First-principles data

crystal	system	functional	remark	result
amorphous TiYZrOx (Ti:Y:Zr = 39:35:26)	-	r2SCAN+rVV10	a learned potential made the glass; this method failed its lab check; its conductivities tend to be low	Allen-Feldman thermal conductivity at 600 K 1.17 W/m-K
amorphous SiN (atomic ratio Si:N = 89:11, mass density 2.247 g cm⁻³)	-	r2SCAN+rVV10	a learned potential made the glass	harmonic c_V at 100 K 0.287 kJ/(kg K); harmonic c_V at 150 K 0.458 kJ/(kg K); harmonic c_V at 200 K 0.584 kJ/(kg K); harmonic c_V at 250 K 0.672 kJ/(kg K); harmonic c_V at room temperature 0.733 kJ/(kg K); harmonic c_V at 400 K 0.808 kJ/(kg K)
amorphous SnGeWOx (Sn:Ge:W = 51:29:20)	-	r2SCAN+rVV10	a learned potential made the glass; this method failed its lab check; its conductivities tend to be low	Allen–Feldman thermal conductivity κ_AF at room temperature 0.589 W/m-K; thermal diffusivity coefficient at room temperature 0.269 mm²/s
amorphous CuY (atomic ratio Cu:Y = 75:25)	-	DFT (r2SCAN)	a learned potential made the glass	specific electrical resistance at room temperature (Kubo-Greenwood) 115 uOhm cm
amorphous ZrCu (atomic ratio Zr:Cu = 70:30)	-	DFT (r2SCAN)	a learned potential made the glass	specific electrical resistance at room temperature (Kubo-Greenwood) 159 uOhm cm
amorphous ZrO (atomic ratio Zr:O = 33.3:66.7)	Cu_Zr defect	hybrid DFT (HSE06)	this method missed its lab check; a learned potential made the glass	SD of vertical charge transition level from E_VBM across defect sites (q: 0 → -1) 1.01 eV; SD of vertical charge transition level from E_VBM across defect sites (q: -1 → -2) 0.35 eV; SD of vertical charge transition level from E_VBM across defect sites (q: -2 → -1) 0.23 eV; SD of vertical charge transition level from E_VBM across defect sites (q: -2 → -3) 0.21 eV; SD of vertical charge transition level from E_VBM across defect sites (q: -3 → -2) 0.26 eV
amorphous InGeWOx (In:Ge:W = 51:29:20)	-	r2SCAN+rVV10	a learned potential made the glass; this method failed its lab check; its conductivities tend to be low	Allen-Feldman thermal conductivity at 100 K 0.374 W/m-K; Allen-Feldman thermal conductivity at 150 K 0.479 W/m-K; Allen-Feldman thermal conductivity at 200 K 0.550 W/m-K; Allen-Feldman thermal conductivity at 250 K 0.599 W/m-K; Allen-Feldman thermal conductivity at 400 K 0.680 W/m-K; Allen-Feldman thermal conductivity at 500 K 0.706 W/m-K
amorphous As14Te86	-	r2SCAN+rVV10	a learned potential made the glass; its conductivities tend to be high	amorphous limit of thermal conductivity (Cahill–Pohl) at room temperature 0.22 W/m-K; high-temperature minimum thermal conductivity (Cahill model) 0.23 W/m-K; longitudinal sound velocity 2.11 km/s; S-wave velocity 1.15 km/s